DFT results

crystal & system & method & remark & surface segregation energy, substitutional solute in bulk Ru to the TaN fracture surface, negative if bound [eV] \\
\hline
Mg segregated to the coincidence interface between Ru(0001) and Ta-terminated TaN(0001) in the WC structure & 1 solute per 1.01 nm², 16:13 surface unit cell match, twist angle 13.9°, TaN strain 2.2% and 2.2% & r2SCAN & not checked against measurements; an idealized interface, with no sites tried inside the TaN; the host has moments that may be an artifact; the conductor would break within itself first & -1.60 \\